First-principles data

[DFT-PBEsol] cobalt silicide (CoSi₂) [#225], silver atoms randomly occupying cobalt lattice sites, 9% of Co sites, equivalent to 2.9 per 100 total lattice sites: typical Ag–Ag nearest-neighbor distance = 3.82 Å, typical dNN(Ag→Co) = 3.77 Å, typical dNN(Ag→Si) = 2.47 Å, typical Co–Co nearest-neighbor distance = 3.75 Å, typical dNN(Co→Si) = 2.27 Å, typical Si–Si nearest-neighbor distance = 2.58 Å